Within MS-PBEl, a neutral Si vacancy in tetragonal W2Si (space group I4/mcm, no. 140) (24-atom host supercell) is found to have a density of electronic states g(E) within roughly 0.4 eV on either side of the Fermi level of 0.621 states/eV per atom.